{"compound": "C18 Cd1 Si17 Ta36", "space_group": "P-6m2", "method": "DFT-r2SCAN", "energy of formation [eV per atom]": -0.5}
{"compound": "Al1 C1 Co2(0 0 1)", "space_group": "P4/mmm", "system": "slab: large", "method": "BEEF-vdW, on RPBE's structures", "adsorption energy of COOH by BEEF-vdW [eV]": -0.72, "adsorption energy of HCOO by BEEF-vdW [eV]": -0.20, "adsorption energy of COOH less that of HCOO by BEEF-vdW [eV]": -0.52}